Simulation summary

Calculations on the reaction Ta(CH3O)* → Ta* + CH3O* on N-terminated ε-TaN(10-11) with rev-vdW-DF2 yield a Ta-O distance in the transition state (breaking bond) of 2.74 Å, a magnitude of the transition state's imaginary frequency (rigid slab) of 129 cm-1, a net Bader charge on the adsorbate in the transition state of 0.38 e and a zero-point correction to the forward barrier of -0.02 eV.